First-principles data

Task: estimate the PW91 result for Sr$_{2}$HfPbO$_{6}$ [P4/mmm].
Answer: theoretical bandgap energy 0.8 eV

Q: What does GGA-PBEsol give for Mn3NiAs [P4/mmm] (remark: not the ground state)?
A: The net spin moment is 2.1 μ_B/atom.

Q: What does LDA give for a sheet of Ta3MoSe8?
A: The work function is 5.0 eV.

Q: What does PET-MAD-S 1.6 (machine-learned potential) give for an isolated sheet of GeSe$_{2}$ (+0.8% biaxial strain in its plane) (remark: without LO-TO splitting)?
A: The highest phonon wavenumber at q = 0 (without LO–TO splitting) is 299 cm⁻¹.

Q: What does PBE+U give for TaNbO$_{5}$ [C2/m]?
A: The average volume per atom is 14 Å3/atom.

Q: What does LDA give for ScTiN$_{2}$ [Pmmn] (+2% uniaxial strain along [010])?
A: The theoretical bandgap energy is 0.0 eV.

Q: What does WC give for TaCuAl2 [I4/mmm]?
A: The density of states within about 0.2 eV of the Fermi energy is 1.105 states/eV per atom and the average Fermi velocity is 2.666 10⁵ m/s.

Task: estimate the GGA-PBEsol result for CoNi$_{2}$Si$_{6}$ [Immm] (-1.5% uniaxial strain along [100]).
Answer: average volume per atom 13 Å3/atom